DFT results

Compound; Space group; Case; Functional; Result
cubic SrCu3Ru4O12; Im-3, no. 204; (100) surface, slab: large; RPBE; RPBE adsorption energy of S 0.13 eV
Nb5Si3; I4/mcm; (110) surface; r²SCAN; E_surf 2.65 J m⁻²